Q: What does r2SCAN give for ZrCo2SiC (space group Cmcm)?
A: The average Bader volume of Zr is 12.6 Å³, the average Bader volume of Co is 11.7 Å³, the average Bader volume of Si is 12.6 Å³ and the average Bader volume of C is 11.5 Å³.

Q: What does r2SCAN give for B10 Nd2 Ni1 (space group Pbam)?
A: The average Bader volume of Nd is 17.1 Å³, the average Bader volume of Ni is 11.2 Å³ and the average Bader volume of B is 8.7 Å³.

Task: estimate the r2SCAN result for cuprous hexafluoroantimonate (CuSbF6) (space group P-31c).
Answer: closest Sb–F contact distance 1.94 Å and closest Cu–F contact distance 2.13 Å

Q: What does r2SCAN give for Mg3Ni (space group P42/mnm)?
A: The incompressibility is 55 GPa.

Q: What does r²SCAN+rVV10 give for As2 Ca1 Cd1 K2 (space group P-4m2)?
A: The conduction-band effective mass is 0.16 m₀.

Q: What does r2SCAN give for Mg1 Pd1 Sc1 Zr1 (space group P4mm)?
A: The ε″ (interband, 3 eV) is 11 and the ε″ (interband, 5 eV) is 6.2.

Task: estimate the r2SCAN result for Ba1 Ru1 Y3 (space group Pmma).
Answer: formation energy -0.18 eV per atom

Task: estimate the r²SCAN+rVV10 result for C10H18O6Zn (space group P21/c).
Answer: energy above the ground-state hull 114 meV per atom, atomisation energy per atom 4.45 eV per atom and theoretical density 1.68 g/cm³

Q: What does r2SCAN give for LaRhCuSn2 (space group P21/m)?
A: The real part of the relative permittivity at 633 nm is -2.4 and the ε2 at 633 nm is 11.

Q: What does r2SCAN give for V3W3Sn2 (space group R32)?
A: The zz component of the V electric-field-gradient tensor in its principal axis system is -3.88 ×10²¹ V/m², the asymmetry parameter of the electric field gradient at V is 0.06, the magnitude of CQ(V) is 4.88 MHz, the highest nuclear quadrupole resonance frequency of vanadium is 1.04 MHz, the zz component of the W electric-field-gradient tensor in its principal axis system is -6.64 ×10²¹ V/m² and the asymmetry parameter of the electric field gradient at W is 0.78.

Q: What does r²SCAN+rVV10 give for C16 Cl6 F4 (space group P21/c)?
A: The closest C–F contact distance is 1.33 Å, the dNN(C–C) is 1.37 Å and the closest C–Cl contact distance is 1.71 Å.

Task: estimate the r2SCAN result for Cu2 Ni4 P6 Sr3 (space group Immm).
Answer: elastic stiffness constant C11 195 GPa, elastic stiffness constant C12 60.0 GPa, elastic stiffness constant C13 31.5 GPa, elastic stiffness constant C22 97.6 GPa, elastic stiffness constant C23 62.2 GPa and elastic stiffness constant C33 186 GPa

Task: estimate the GW (G0W0@r²SCAN) result for zircon-type yttrium orthoarsenate.
Answer: computed energy gap 7.19 eV

Task: estimate the r2SCAN result for La2Rh8As (space group Amm2).
Answer: L* 82, CIELAB a* 2, CIELAB yellow-blue coordinate b* 4 and C*ab 4

Q: What does r²SCAN+U give for Ba3 Fe1 O9 Sn2 (space group P-3m1)?
A: The closest Fe–O contact distance is 1.99 Å, the closest Sn–O contact distance is 2.05 Å and the closest Ba–O contact distance is 2.85 Å.

Q: What does r²SCAN + spin-orbit coupling give for C9H14F6N3P (space group P-1)?
A: The r2SCAN Eg w/ SOC is 4.85 eV.